Computed values

crystal; space group; case; theory; result
As2Mg2Sn; P-3m1; carriers: holes; HSE06; "smallest principal hole effective mass (HSE06) 0.18 m_0; largest eigenvalue of the HSE06 hole effective mass tensor 0.20 m_0; assured valence-band density of states effective mass at the HSE06 level 0.17 m_0; hole Fermi surface complexity factor (HSE06) 0.8; assured hole Fermi surface complexity factor (HSE06) 0.8; minimum vertical separation between the two highest valence bands near the VBM (HSE06) 1.41 eV"
HfN4TiZn2; Cc; -; PBEsol; "volumetric mass density 7.63 g/cm3; energy above the convex hull of competing phases 48 meV/atom"
Al3Li2O6Pt; R-3m; -; r²SCAN; "average interband ε2 from 800 to 2500 nm 2.8; mean absorption cross section per unit volume of a small sphere in water at wavelengths from 700 to 1350 nm 21.3 μm² per μm³; mean absorption cross section per unit volume of a small sphere in water at wavelengths from 400 to 700 nm 14.1 μm² per μm³"
FeNi2O4; Imma; -; r²SCAN; formation enthalpy -1.28 eV/atom